Simulation summary

zinc blende GaAs (F$\bar{4}$3m), O$_{As}$–H$_{i}$ center, charge +1, spin 1/2, about Cs symmetry, nucleus: As with 4 Ga at 2.45 Å, 6.09 Å from the atom with the most spin, mean of 2 alike | DD-PBE0 on HSE06 geometries (remark: this charge is never the stable one; the isotropic part lacks core polarization) | ⁷⁵As isotropic hfcc: 33.3 MHz | ⁷⁵As anisotropic hyperfine constant b (A∥ = a + 2b): 6.28 MHz